Computed values

* (100) face of MgO with no adsorbed species, recoil ejection of Mg from the surface, kick 50° from the outward normal at a random open azimuth to the Mg atom, which has 5 Mg-O bonds to the surface and lies 0.04 Å below the highest atom, 1.41 nm² cell at 0 K, one trajectory after a recoil of 18.21 eV: r2SCAN molecular dynamics restoring force F acting on the recoiling Mg atom at 6.9 fs 0.59 eV/Å, restoring force F acting on the recoiling Mg atom at 13.82 fs -0.10 eV/Å, restoring force F acting on the recoiling Mg atom at 20.59 fs 2.55 eV/Å, restoring force F acting on the recoiling Mg atom at 28.21 fs 3.44 eV/Å, restoring force F acting on the recoiling Mg atom at 36.98 fs 2.63 eV/Å, restoring force F acting on the recoiling Mg atom at 47.12 fs 2.34 eV/Å